Simulation summary

1. InGaAlSb3 (space group P3m1), +2% uniaxial strain along [1-100]: DFT (PBEsol) unit cell dimension a 4.488 Å, cell length c 10.82 Å, ρ_calc 5.146 g/cm^3, avg. NN distance rNN 2.684 Å, distance from gallium to the closest atom in its first coordination shell 2.660 Å, maximum distance from Ga to its first-shell neighbors 2.713 Å